First-principles data

low-density amorphous InGaZnO4 (5.53 g/cm³), O atom (bonded to 1 In and 2 Ga; 3.04 Å from the defect) at an O vacancy with one H 2.7 Å away (charge -1; as H on metal; the missing O was bonded to 1 Ga and 2 Zn; the metals nearest to the vacant site are Ga at 1.4 Å, Zn at 1.8 Å, Ga at 2.9 Å, Zn at 3.4 Å and Ga at 3.7 Å) / r2SCAN (remark: not checked against measurements; a learned potential made the glass; metals trap two of the electrons, and in HSE06 such forms are almost never as stable as charge +1; without the cell's charged background, about 0.2 eV higher per unit of positive charge; with the core hole its sign may differ) / initial-state O 1s binding energy relative to the average for oxygen in the defect-free film: 0.02 eV / initial-state O 1s core-level binding energy shift relative to the same atom in the defect-free structure: 0.10 eV
reaction CH3C(CH2)CH2* → tmm* + H* on Hf/N-terminated HfN(100), tmm: trimethylenemethane / harmonic transition-state theory on r2SCAN+rVV10//rev-vdW-DF2 (remark: the same calculation in rev-vdW-DF2 missed its lab check on barriers) / log10(k_f/s⁻¹) at 200 °C: 1.5 / log10(k_f/s⁻¹) at 300 °C: 3.5 / log10(k_f/s⁻¹) at 400 °C: 4.9 / log₁₀(k_−1/s⁻¹), reverse step, per site with θ = 1 for each reacting adsorbate, T = 300 °C: -1.2
GaN(10-10) with full NH2 coverage of the surface Ga sites and full H coverage of the surface N sites (one per site), reaction N-GaMe2* + NH2 → N-GaMe(NH2)* + Me (ligand's substitution by a radical; following N-H* + GaMe3 → N-GaMe2* + CH4; the grafted Ga is bonded to one N and one NH2 of the surface), 0.99 nm² surface cell / transition-state theory on RPBE//r2SCAN+rVV10 (remark: not checked against measurements) / log10 of the rate in s⁻¹ per unoccupied site for gas-phase reactant at 1 Torr crossing the barrier at 100 °C: -13.2 / log10 of the rate in s⁻¹ per unoccupied site for gas-phase reactant at 1 Torr crossing the barrier at 200 °C: -9.9 / log10 of the rate in s⁻¹ per unoccupied site for gas-phase reactant at 1 Torr crossing the barrier at 300 °C: -7.7 / log10 of the rate in s⁻¹ per unoccupied site for gas-phase reactant at 1 Torr crossing the barrier at 400 °C: -6.2
reaction Ru(C6H6)(tmm)* + O* → Ru(CH2C(CH)CH2)(C6H6)* + OH* on Ru(0001) precovered with 10.1 O per nm², 1.59 nm² cell, tmm: trimethylenemethane / rev-vdW-DF2 / d(C–H) at the transition state for the bond being cleaved: 1.62 Å / r(H···O) of the newly forming bond in the transition structure: 1.25 Å / ν‡ (magnitude of the imaginary frequency, fixed slab): 1267 cm⁻¹ / net Bader charge of the adsorbate at the transition state: -0.27 e / ZPE correction to the forward barrier: -0.15 eV
W(110) without adsorbates, one impact of a neutral 5 eV Cl atom, impacting along the normal, in-plane distances 0.87 Å from the uppermost W and 0.84 Å from an W 2.1 Å below the top, at 0 K / RPBE on r2SCAN geometries (remark: not checked against measurements; a longer run might end differently; one trajectory, not a mean) / long-term energy change, relaxed Cl-bearing slab and sputtered species at rest, relative to the intact slab plus the free Cl projectile: -3.59 eV
HfC (hafnium monocarbide) (Fm-3m), point defect F_i, minimum-energy configuration, F_C plus kicked-out C, F coordination 6 Hf + 1 C, off-lattice host C, μ_F from HF (reactant) and H2 (product) / r2SCAN (remark: not checked against measurements) / energy of solution ΔE_sol (ZPE not included): 2.97 eV / heat of solution with zero-point correction: 2.91 eV
wurtzite GaN with Mg on 12.5% of the cation sites and Sn on 12.5% of the cation sites, stress-free, one quasi-random Ga36Mg6Sn6N48 cell / HSE06 (remark: not checked against measurements) / ε_11^S (static, ⊥ c): 9.68 / c-axis static dielectric constant, strain-clamped: 10.95
S vacancy decorated with 2 F atoms in the interfacial region of amorphous Al2O3 on monolayer MoS2, defect depth 1.5 Å from interface 1, host monolayer MoS2 / HISS (remark: one site in one model; includes a wider rearrangement of the stack; an unsure charge correction; its depth differs with its charge; not checked against measurements) / −ΔE for the capture of 2 free F atoms, with q = -2 before and after capture: 7.46 eV
CH3C(CH2)CH3 adsorbed on Al/Cu-terminated η2-CuAl(001) (axes b < c < a) / r2SCAN+rVV10//rev-vdW-DF2 (remark: the same calculation in rev-vdW-DF2 missed its lab check) / binding energy to the surface (negative if bound): -1.10 eV / formation energy w.r.t. CH4(g) + H2(g): 2.60 eV
rutile TiO2 with 2 W for Ti and 1 Ti vacancy in 16 formula units, lowest arrangement found, stress-free, space group Fmmm, the ideal rutile cell's axes a ≤ b / LDA (remark: the same calculation in r2SCAN+rVV10 missed its lab check; functionals disagree on whether it's polar; undoped rutile TiO2 comes out much too soft) / ω_soft (E ∥ a): 143 cm⁻¹ / wavenumber of the soft transverse optical phonon polarised along b: 143 cm⁻¹ / ω_soft (E ∥ c): 68 cm⁻¹ / soft-mode fraction of the ionic dielectric constant along a: 0.37 / b-axis soft-mode contribution normalized to the b-axis ionic dielectric constant: 0.37 / soft-mode share of the c-axis lattice permittivity: 0.61
amorphous In2O3, In atom (with a share of the trapped electrons; neighbours O at 2.12, 2.13 and 2.14 Å; nearest metal In at 2.88 Å; 1.76 Å from the defect) at an O vacancy (charge 0; the missing O was bonded to 3 In; nearest metals In at 1.8 Å, In at 2.0 Å, In at 2.6 Å, In at 3.5 Å and In at 3.8 Å) / r2SCAN ΔSCF (remark: not checked against measurements; a learned potential made the glass; the structure isn't a minimum in HSE06) / XPS chemical shift ΔE_b of the In 3d level relative to its mean in the defect-free film: -0.17 eV
F_O defect in a-In-Ga-Zn-O with a cation ratio of In:Ga:Zn = 1:3:2, where the removed O had bonds to Ga (1.79 Å), Zn (1.94 and 2.10 Å) and In (2.41 Å) / HISS (remark: a learned potential made the glass; not checked against measurements; one site in one model) / Fermi level, counted upwards from the conduction band minimum, at which the ion takes two electrons and parts into a neutral O vacancy and a distant ion (charge +1): -0.38 eV
short-circuited TiN(111)/Hf0.5Zr0.5O2(001)/TiN(111) capacitor with a polar Pca2_1 film and Ti-terminated electrodes, 8 cation planes thick, ordered alloy, rock-salt TiN strained to fit the film, abrupt single-domain model, polarization counted from cubic fluorite, polarized from bottom to top, with one added H atom in the bottom electrode, one per 79 Å², neutral cell, planes counted from the interface that the polarization points away from / r2SCAN+rVV10 (remark: not checked against measurements; the film became distorted at an interface) / mean net Bader charge on the cations of cation layer 1: 2.18 e / mean net Bader charge on the cations of cation layer 2: 2.67 e / mean net Bader charge on the cations of cation layer 3: 2.67 e / mean net Bader charge on the cations of cation layer 4: 2.67 e / mean net Bader charge on the cations of cation layer 5: 2.67 e / mean net Bader charge on the cations of cation layer 6: 2.63 e
Re at the coincidence interface of Mo(110) with two sheets of graphene, 1.12 nm² per solute atom, 16:22 coincidence of surface unit cells, 6.2° in-plane rotation, strain in graphene of -0.1% and -2.6% / rev-vdW-DF2 (remark: not checked against measurements; an idealized interface, with no sites tried inside the graphene) / lowest segregation energy, referenced to a substitutional site in bulk Mo (negative values favour segregation): -0.04 eV
amorphous indium gallium oxide (1:5 In:Ga) with one O replaced by F, O site, first coordination shell in the undefected structure: 2 Ga (1.85, 1.86 Å) + 1 In (2.18 Å) / HSE06 (remark: a learned potential made the glass; not checked against measurements; one site in one model) / Fermi level, counted upwards from the conduction band minimum, at which the ion takes two electrons and parts into a neutral O vacancy and a distant ion (charge +1): 0.25 eV
4H polytype of SiC (P6₃mc) with lead substituted for 2.78% of its carbon atoms (1.3×10²¹ dopants per cm³), neutral impurity under periodic boundary conditions, hexagonal-layer site surrounded by 4 Si, site-symmetry group 3m, cell held at the undoped r2SCAN lattice, without spin-orbit coupling / LAK on r2SCAN geometries (remark: not checked against measurements; another form is close in energy, and other methods may prefer it) / calculated mean energy of the third-lowest impurity band in the gap (above the valence band edge): 1.56 eV / calculated bottom of the third-lowest impurity band in the gap (above the valence band edge): 1.18 eV / calculated top of the third-lowest impurity band in the gap (above the valence band edge): 1.85 eV / filling of the third-lowest impurity band in the gap: 100 % / share on Pb of the third-lowest impurity band in the gap: 32 % / share on Pb's neighbors of the third-lowest impurity band in the gap: 22 %
non-crystalline In–Ga–Zn oxide with [In]:[Ga]:[Zn] = 2:1:3, O atom (neighbours Ga at 1.87 Å (which has 4 O), Zn at 2.03 Å (4 O), In at 2.06 Å (3 O), Zn at 2.17 Å (4 O); 3.27 Å from the defect) at an O vacancy (charge +2; the missing O was bonded to 2 In and 2 Zn; nearest metals In at 2.4 Å, In at 2.4 Å, Zn at 2.6 Å, Zn at 3.4 Å and Zn at 3.5 Å) / HSE06 ΔSCF on r2SCAN geometries (remark: not checked against measurements; a learned potential made the glass; without the cell's charged background, about 0.2 eV higher per unit of positive charge) / XPS chemical shift ΔE_b of the O 1s level relative to its mean in the defect-free film: 1.26 eV
amorphous GaZnO_x (Ga/Zn = 2/1), Ga atom (neighbours O at 1.81, 1.87 and 1.91 Å; nearest metal Zn at 3.00 Å; 1.74 Å from the defect) with the most spin in its sphere at an O vacancy (charge +1; the missing O was bonded to 2 Ga and 1 Zn; nearest metals Ga at 1.7 Å, Ga at 1.8 Å, Zn at 2.1 Å, Zn at 3.1 Å and Ga at 3.3 Å) / r2SCAN (remark: not checked against measurements; a learned potential made the glass; this method's Ga and In couplings were 30 to 70% too small in two measured radicals; the isotropic part lacks core polarization; this form is never the stable one in HSE06) / ⁶⁹Ga isotropic hyperfine coupling constant: 1647 MHz / smallest-magnitude principal value of the ⁶⁹Ga hyperfine tensor: 1589 MHz / intermediate-magnitude principal value of the ⁶⁹Ga hyperfine tensor: 1591 MHz / largest-magnitude ⁶⁹Ga A-tensor principal component: 1760 MHz
beta-ZrF4 (100), ligand transfer F* + AlCl(CH3)2 → CH3* + AlFCl(CH3), which hands CH3 to a top Zr atom (originally bonded to 6 F; already with 1 CH3 in place of as many F), 1.54 nm² surface cell / rev-vdW-DF2//r2SCAN+rVV10 (remark: r2SCAN+rVV10 missed its lab check on barriers; a barrierless path may exist; a higher saddle may lie on the way; a lower path may exist; the barrier may be largely the molecule's release from another site; the product has a lower form) / max_(i<j) (E_j − E_i) along the reaction path, including desorption: 2.32 eV
gas-phase adduct of Ga(C2H5)2(CH3O) with CH3OH preceding protonolysis to Ga(C2H5)(CH3O)2 and C2H6, in the singlet electronic state / ωB97X-D3(BJ) / d(H–C) for the bond formed by the reaction: 3.49 Å / Mayer bond order (MBO) of the H–C bond created during the reaction: 0.00
reaction Ti(CH3CH(CH3)O)4* → Ti(CH3CH(CH3)O)3* + CH3CH(CH3)O* on Si/Ti-terminated Ti5Si3(0001) / RPBE//rev-vdW-DF2 (remark: the program warned about an electronic state) / energy barrier for the surface reaction from the adsorbed initial state: 0.66 eV / energy of the activated complex relative to the reactant in the gas phase: -0.29 eV
the gas-phase silylation Zr(N(CH3)2)4 + Si2H6 → Zr(N(CH3)2)3(SiH3) + SiH3N(CH3)2 / PW6B95-D3(BJ)//ωB97X-D3(BJ) (remark: not checked against measurements) / 298 K reaction enthalpy: 28.5 kJ/mol
Nb_4 cluster supported on a MoTe2 monolayer, most stable structure located, not reacted with the substrate / PBEsol (remark: the same calculation in r2SCAN+rVV10 missed its lab check) / E/atom above the bulk metal: 2.84 eV
rutile titania, point defect Mg_Ti, net spin moment: 1 μB for charge -1, 0 μB for charge -2 / HISS (remark: one charge is never the lowest (negative U); depends on the cell's size; such barriers missed their lab check, and real ones can be far lower) / electron capture barrier E_b (classical, CCD, initial charge state q = -1): 0.52 eV